Compound & Symmetry & Method & Result \\
\hline
Ni2CoO4 spinel & No. 227 & r2SCAN+U & density 5.81 g/cm³ \\
CaLa2SnO6 & No. 148 & hybrid DFT (HSE06) & calculated least direct gap 6.11 eV; calculated band gap with spin-orbit coupling 5.79 eV; calculated least direct gap with spin-orbit coupling 6.11 eV \\
Ru3(CO)6Cl6·8H2O & No. 2 & r2SCAN+rVV10 & mean Bader basin volume (Ru) 13.4 Å³; mean Bader basin volume (H) 2.1 Å³; mean Bader basin volume (C) 9.4 Å³; mean Bader basin volume (O) 17.4 Å³; mean Bader basin volume (Cl) 29.9 Å³ \\
Zr2NiOsBi2 & I-42d & DFT (r2SCAN) & energy above hull 31 meV/atom; cohesive energy 5.21 eV/atom; density 11 g/cm³; formation energy with spin-orbit coupling -0.371 eV/atom \\